Q: What does HSE06 on r²SCAN geometries give for a Zn atom (bonded to 4 O at 1.88 to 2.03 Å) in amorphous In-Zn oxide (In:Zn = 1:5) (defect-free, quenched sample 3) (remark: such values missed their lab check; a learned potential made the glass)?
A: The electric quadrupole interaction constant C_Q(⁶⁷Zn) is 34.3 MHz.

Q: What does RPBE//rev-vdW-DF2 give for the reaction IrCp(CO)2* + O* → IrCp(CO)* + CO2* on Ir(111) precovered with 7.4 O per nm² (in-plane cell area 1.61 nm²) (remark: the barrier may be far too high, as the path may not begin at the reactant's lowest pose)?
A: The reaction barrier referenced to the separately adsorbed reactants is 1.18 eV.

Task: estimate the RPBE ΔSCF on r²SCAN+rVV10 geometries result for an O atom (in CO; bonded to C) of the adsorbed product of the step CoCp(CO)2 → Co(C5H5)(CO)* + CO* on bare, unpassivated (100) TiN (adsorption density 0.86 nm⁻²) (remark: not checked against measurements; the product may have lower forms).
Answer: ΔE_B(O 1s) + Φ(adsorbate-free surface), relative to gaseous (C5H5)Co(CO)2, O bonded to C -3.25 eV

Task: estimate the RPBE on r²SCAN geometries result for interstitial Pd diffusion in tetragonal WSi₂ (tungsten disilicide) [No. 139] (remark: not checked against measurements).
Answer: migration barrier within the (001) plane 3.13 eV and upper limit on the migration energy for diffusion in all three dimensions 3.58 eV